First-principles data

| crystal | method | remark | standard deviation over samples of the long-range migration barrier from the deepest site (charge +1) [eV] |
|---|---|---|---|
| amorphous SnO₂ containing an H_i defect | HISS | a learned potential made the glass; the activation energy is too high, to judge by measurements on In-Ga-Zn oxides | 0.22 |